DFT results

Co<sub>2</sub>Ge (No. 194), at 15 GPa
functional: GGA-PBEsol
calculated energy gap: 0.00 eV
lab value: Co2Ge (hexagonal, P63/mmc) at ambient pressure: band gap = 0 eV (metallic, no gap)

ordered Ba<sub>0.5</sub>Ca<sub>0.5</sub>SnO<sub>3</sub> (No. 123), on the lattice of BaPbSn2O6
functional: GGA-PBE
calculated energy gap: 0.57 eV

AlB<sub>2</sub>N<sub>2</sub>P (No. 156)
functional: r²SCAN
calculated energy gap: 1.11 eV

MgCdZnO<sub>3</sub> (No. 44), +3% uniaxial strain along [100]
functional: GW (G₀W₀@PBE)
calculated energy gap: 1.74 eV

cubic CaTiO3 (Pm-3m), +1% biaxial strain in the (001) plane
functional: HSEsol
calculated energy gap: 3.23 eV
lab value: unstrained CaTiO3 (Pnma): band gap = 3.4 eV

SbNbH8 (C2/m)
functional: r²SCAN
calculated energy gap: 0.00 eV

cubic perovskite RbCdF<sub>3</sub>, +1.5% shear strain between [001] and [110]
functional: PBE+SOC
calculated energy gap: 3.20 eV

PbSc<sub>2</sub>B<sub>2</sub>O<sub>7</sub> (No. 155), +1% uniaxial strain along [0001]
functional: GGA-PBEsol
calculated energy gap: 4.04 eV

Hf2TiMoC4 (C2/m), -1.5% uniaxial strain along [010], other dimensions held
functional: GGA-PBEsol
calculated energy gap: 0.00 eV

GeSi<sub>5</sub>C<sub>5</sub>Sn (No. 156), +1% biaxial strain in the (0001) plane
functional: revTPSS
calculated energy gap: 0.00 eV

hexagonal LaBr3 (P63/m)
functional: GW (G₀W₀@PBE)
calculated energy gap: 5.97 eV
lab value: band gap = 5.3 eV

HfTaNb2Si4 (Pmmm), at 20 GPa
functional: r²SCAN
calculated energy gap: 0.00 eV

ScAlN2 (C2/m)
functional: GW (G₀W₀@PBE)
calculated energy gap: 1.95 eV

WPtS<sub>4</sub> (No. 187)
functional: r2SCAN+D3(BJ)
calculated energy gap: 0.00 eV

WAl<sub>12</sub> (No. 204)
functional: GGA-PBEsol
calculated energy gap: 0.00 eV

Sn<sub>3</sub>Pb<sub>3</sub>Si<sub>2</sub> (No. 156), +2% uniaxial strain along [1-100]
functional: HSE
remark: doubtful: the step to a band edge, which was taken from another method's bands, may not hold here
calculated energy gap: 0.00 eV

LiCuCl2 (P4/mmm)
functional: HSE
calculated energy gap: 2.47 eV

GeSiN<sub>2</sub>O (No. 8), -1% biaxial strain in the (001) plane
functional: LDA
calculated energy gap: 3.66 eV

LiMg<sub>6</sub>InO<sub>8</sub> (No. 123), +1.5% biaxial strain in the (110) plane, other dimensions held
functional: GGA-PBE
calculated energy gap: 2.06 eV

PdMn (P4/mmm), on the lattice of NiMn
functional: GGA-PBEsol
calculated energy gap: 0.00 eV

ordered Sn<sub>0.5</sub>Si<sub>0.5</sub>C (No. 156), P3m1 order with 38% unlike pairs
functional: PBE+D3
calculated energy gap: 1.34 eV

TiNbCl<sub>6</sub> (No. 225), on the lattice of ZrNbCl6
functional: RPBE
calculated energy gap: 0.00 eV

Cd<sub>3</sub>Zn<sub>3</sub>STe<sub>5</sub> (No. 8), -0.5% biaxial strain in the (001) plane
functional: HSE06@PBE
calculated energy gap: 1.45 eV

3C-SiC (F-43m), -1% biaxial strain in the (111) plane
functional: GFN1-xTB (tight binding)
calculated energy gap: 1.89 eV
lab value: unstrained SiC (3C, F-43m): band gap = 2.2 eV (bulk)